{"compound": "ScNbCoRu", "space_group": "F-43m", "method": "r²SCAN", "heat of formation [eV per atom]": -0.37}
{"compound": "triclinic C12H15ClN2OS", "space_group": "P-1", "method": "r²SCAN+rVV10", "computed minimum vertical gap between the valence and conduction bands [eV]": 3.36}
{"compound": "rhombohedral AgO8Se2Y", "space_group": "R-3", "method": "r²SCAN", "occupation n_2p per O atom": 4.9, "centre of gravity of the occupied O 2p states with respect to the top of the valence band [eV]": -2.47}
{"compound": "monoclinic Ag2Ba4N", "space_group": "P21/m", "method": "r²SCAN", "ρ × λ (worst axis) [×10⁻¹⁶ Ω m²]": 100, "degree of transport spin polarisation [%]": -28}
{"compound": "rhombohedral La3Mn2O14Sb3", "space_group": "R-3m", "method": "r²SCAN+U", "hole effective mass in the ab plane [m₀]": 11, "c-axis hole effective mass [m₀]": 4.1}
{"compound": "Sc4Mg3Pt", "space_group": "P4/mmm", "method": "r²SCAN", "highest spin moment in any atom-centred sphere [Bohr magnetons]": 0.25}
{"compound": "rhombohedral Au6CuIn3", "space_group": "R-3", "method": "r²SCAN", "Fermi-level DOS projected onto Cu 3d orbitals (per eV per Cu atom)": 0.13, "Fermi-level DOS projected onto Au 5d orbitals (per eV per Au atom)": 0.088, "Fermi-level DOS projected onto In 5s orbitals (per eV per In atom)": 0.11, "Fermi-level DOS projected onto In 5p orbitals (per eV per In atom)": 0.44}
{"compound": "orthorhombic Ca2InSi", "space_group": "Amm2", "method": "r²SCAN", "Vzz(In) [×10²¹ V/m²]": -5.81, "indium electric field gradient (EFG) asymmetry parameter": 0.33, "magnitude of e²qQ/h at the In site [MHz]": 108, "highest zero-field quadrupole resonance frequency of the In nuclei [MHz]": 17.9, "Vzz(Si) [×10²¹ V/m²]": -1.29, "silicon electric field gradient (EFG) asymmetry parameter": 0.97}
{"compound": "ZnIn2Ga", "space_group": "P4/mmm", "method": "r²SCAN", "ε2 at 0.5 eV excluding the intraband (Drude) term": 175, "ε2 at 0.75 eV excluding the intraband (Drude) term": 92, "ε2 at 1 eV excluding the intraband (Drude) term": 64, "ε2 at 1.25 eV excluding the intraband (Drude) term": 42, "ε2 at 1.5 eV excluding the intraband (Drude) term": 28, "ε2 at 2 eV excluding the intraband (Drude) term": 13}
{"compound": "hexagonal Au2In3Mg3Rh", "space_group": "P-62m", "method": "r²SCAN", "400–700 nm absorption cross section per volume of a sphere in water in the small-particle limit [μm²/μm³]": 16, "700–1350 nm absorption cross section per volume of a sphere in water in the small-particle limit [μm²/μm³]": 3.7}
{"compound": "tetragonal MgScZr2", "space_group": "P4/mmm", "method": "r²SCAN", "intensity reflection coefficient at 450 nm [%]": 55, "intensity reflection coefficient at 550 nm [%]": 60, "intensity reflection coefficient at 633 nm [%]": 58, "intensity reflection coefficient at 650 nm [%]": 57}
{"compound": "CsBiSnI6", "space_group": "P312", "method": "r²SCAN shifted to the HSE06 gap+SOC", "computed absorption threshold measured from the band-gap energy [eV]": 0.14, "threshold energy for direct absorption of 10 per micrometer [eV]": 2.62, "direct contribution to the absorption coefficient at 589 nm [per μm]": 3.3, "ideal solar conversion efficiency of a 0.5 micron thick PV cell without phonon-assisted absorption [%]": 21.6}
{"compound": "YPd2Ag", "space_group": "P4/mmm", "method": "r²SCAN", "400–700 nm absorption cross section per volume of a sphere in water in the small-particle limit [μm²/μm³]": 14, "700–1350 nm absorption cross section per volume of a sphere in water in the small-particle limit [μm²/μm³]": 3.9}
{"compound": "Ba2Au3Sn", "space_group": "Pmm2", "method": "r²SCAN", "DOS(EF) [per eV per atom]": 0.37}
{"compound": "Mg6NiBi2", "space_group": "P-62m", "method": "r²SCAN", "intensity reflection coefficient at 450 nm [%]": 63, "intensity reflection coefficient at 550 nm [%]": 65, "intensity reflection coefficient at 633 nm [%]": 62, "intensity reflection coefficient at 650 nm [%]": 61}
{"compound": "orthorhombic Al2BaCu", "space_group": "Cmcm", "method": "r²SCAN", "Fermi-level DOS projected onto Ba 5d orbitals (per eV per Ba atom)": 0.66, "Fermi-level DOS projected onto Cu 3d orbitals (per eV per Cu atom)": 0.096, "Fermi-level DOS projected onto Al 3p orbitals (per eV per Al atom)": 0.44}